Computed values

With r²SCAN+rVV10//rev-vdW-DF2, we obtain for the reaction Ir(C2H4)2(acac)* → Ir(C2H4)(acac)* + C2H4* on Ir(111) precovered with 6.2 CH3 per nm² (1.61 nm² cell, acac: acetylacetonate) (remark: the same calculation in rev-vdW-DF2 missed its lab check on clean surfaces' barriers; a lower path may have been missed; no saddle was found on the path) an energy of the proposed path's top above the adsorbed reactant of 1.06 eV and an energy of the proposed path's top relative to the gas-phase reactant of 0.20 eV.